Within r2SCAN+rVV10, Ba3SiTe5 [Pnma] is found to have a compression modulus of 30 GPa.
Within r²SCAN, cubic IrSbTe [P213] is found to have a shear modulus of 89 GPa and an E of 218 GPa.
Within perturbation theory (r2SCAN), tetragonal AgAlTe4Zn2 [I-42m] is found to have a high-frequency dielectric constant ε_∞ used in the AMSET calculation of 7.8.
tetragonal AlCu3S4 [I-42m] was studied in r²SCAN, where its heat of formation equals -0.63 eV atom⁻¹.
monoclinic Ba3LaN8Ti2Zr2 [Pm] was studied in r2SCAN+rVV10, where its ratio of the second-largest to the largest principal plasma energy equals 0.84, its solar absorptance α_s (flat surface) equals 76 %, its visible light transmission (VLT) at 10 nm film thickness equals 74 %, its localized surface plasmon resonance quality factor −ε_1/ε_2 at 1550 nm equals 0.00, its R at 1550 nm equals 36 % and its difference in %R between polarizations (λ = 1550 nm) equals 21 points.
Within r²SCAN, rhombohedral Al4Ge [R-3m] is found to have a crystal density of 3.65 g cm⁻³, a signed distance to the hull of all other phases (positive above) of 126 meV per atom, an E_coh per atom of 3.52 eV atom⁻¹ and a density of states at the Fermi level of 0.37 per eV per atom.
orthorhombic B2FeNi [Pmc21] was studied in r²SCAN, where its compression modulus equals 249 GPa.
orthorhombic F4Mo [Fdd2] (temperature: 300) was studied in Boltzmann equation in r2SCAN+U (remark: without scattering by spins), where its directionally averaged κ_L at 300 K (BTE, r2SCAN+U) equals 2.27 W/(m K), its smallest eigenvalue of the κ_lat tensor (r2SCAN+U, T = 300 K) equals 1.47 W/(m K) and its ratio of the largest to the smallest principal lattice thermal conductivity at 300 K in r2SCAN with a Hubbard U correction equals 2.
tenorite (CuO) (temperature: 300) was studied in Boltzmann equation in r2SCAN+U (remark: without scattering by spins), where its r2SCAN+U direction-averaged lattice thermal conductivity κ_L at 300 K equals 53.7 W/(m K), its lowest directional κ_L at 300 K (r2SCAN+U, phonon BTE) equals 34.43 W/(m K) and its ratio of κ_ph along the most conductive direction to that along the least conductive (300 K, Boltzmann equation, r²SCAN+U) equals 2.00. As measured, CuO (C2/c) has a thermal conductivity of 17.6 W/(m K) (300 K).
Within r²SCAN, La2Zn3Ga6 [P-62m] is found to have an atomic volume of 19.8 Å3/atom.
rhombohedral Mg4Se5Zn [R3m] was studied in r2SCAN+rVV10, where its heat of formation equals -1.31 eV atom⁻¹.
wurtzite InAs [P63mc] was studied in r2SCAN+rVV10, where its maximum directional lattice thermal conductivity at 300 K from the Boltzmann transport equation with r2SCAN equals 24.95 W/(m K) and its relative increase in κ_ph at T = 300 K with all elements monoisotopic (r²SCAN including dispersion forces) equals 0.2 %.
Within HSE, orthorhombic As6Cd5Si2 [P212121] is found to have a calculated band gap of 0.62 eV.
Within r²SCAN, orthorhombic B4HfSc [Pmma] is found to have a compression modulus of 226 GPa.
ScZr [P-6m2] was studied in r²SCAN, where its largest atomic magnetic moment equals 0.14 Bohr magnetons, its net magnetization equals 0.07 T, its abs(P(E_F)) equals 3 % and its min(E_non-FM) − E_FM equals 4 meV per magnetic atom.
Within r²SCAN, SrMgO2 [Pnma] is found to have a heat of formation of -2.87 eV atom⁻¹.
Within r²SCAN, orthorhombic LiNa2Nb2O6Ta [Cmcm] is found to have a heat of formation of -2.51 eV atom⁻¹.
Mg4MnO5 [R-3m] (temperature: 300, grain: 20) was studied in Boltzmann equation in PET-OMat, on a structure that the potential relaxed and DFT didn't, where its relative coherence contribution to the lattice thermal conductivity at 300 K (BTE, machine-learned potential) equals 4.47 %, its 4-phonon scattering normalised by total scattering for heat-transporting modes at 300 K (phonon Boltzmann equation, MLFF) equals 9.1 %, its phonon mean free path at 50% cumulative lattice thermal conductivity at 300 K (BTE, machine-learning potential) equals 13.3 nm, its lattice contribution to the a-axis thermal conductivity at 300 K (MLFF + BTE) equals 17.66 W/(m K), its lattice thermal conductivity κ_b at 300 K from BTE calculations with an ML potential equals 17.66 W/(m K) and its lattice thermal conductivity along the c axis at 300 K (BTE, MLIP) equals 10.67 W/(m K).
hexagonal CTa [P63/mmc] was studied in r²SCAN, where its heat of formation equals -0.68 eV atom⁻¹. Measurements on CTa (phase not stated) find a formation enthalpy of -144.1 kJ/mol (single crystal, 298.15 K, extrapolated to x = 1 from CTa_x data, oxygen bomb calorimetry).
monoclinic Al5Ti [P2/m] was studied in r²SCAN, where its compression modulus equals 95 GPa.
tetragonal O6Pt2Ti [P42/mnm] (temperature: 300) was studied in Boltzmann equation in r2SCAN, where its Tr(κ_L)/3 at 300 K from DFT (r2SCAN) and the Boltzmann transport equation equals 28.07 W/(m K), its lowest principal lattice thermal conductivity at 300 K from the phonon Boltzmann equation with r2SCAN force constants equals 25.15 W/(m K), its r2SCAN Boltzmann-transport lattice thermal conductivity anisotropy (highest/lowest direction) at 300 K equals 1.35, its average frequency-normalised phonon linewidth at 300 K (Boltzmann transport, r2SCAN) equals 0.80 % and its fractional contribution of intermode tunnelling to κ_ph at T = 300 K from the phonon Boltzmann equation in r2SCAN equals 1.22 %.
Within r²SCAN, tetragonal AlBiMgS4 [P4/nnc] is found to have a compression modulus of 30 GPa.
Within r²SCAN, rhombohedral C5Nb2TiW2 [R-3m] is found to have a net spin moment of 0.00 Bohr magnetons per atom.
Within r2SCAN+rVV10, hexagonal Ru2SnTi [P63/mmc] is found to have a heat of formation of -0.19 eV atom⁻¹.